Within r2SCAN meta-GGA, Mn6AlSi (space group P4/mmm) is found to have a ratio of the second-greatest to the greatest of the three principal plasma energies of 1, a share of sunlight that a flat surface absorbs of 46 %, a transmittance of daylight through a film 10 nm thick of 21 %, a plasmonic quality −ε1/ε2 at 633 nm of 0.00, a reflectance at 633 nm of 53 % and a contrast of the reflectance between polarisations at 633 nm of 5 points.